{"compound": "amorphous InGaZnO4 (cooled at 3 K/ps)", "system": "O atom (bonded to 2 Ga and 1 Zn; 2.99 Å from the defect) at an O vacancy holding two H (charge 0; as two H on metals; the missing O was bonded to 1 In, 1 Ga and 1 Zn; nearest metals Zn at 2.1 Å, In at 2.1 Å, Zn at 2.7 Å, Ga at 3.0 Å and Ga at 3.1 Å)", "method": "r²SCAN", "remark": "such values missed their lab check; a learned potential made the glass", "quadrupole coupling C_Q of ¹⁷O [MHz]": -5.05, "field-gradient asymmetry η": 0.85}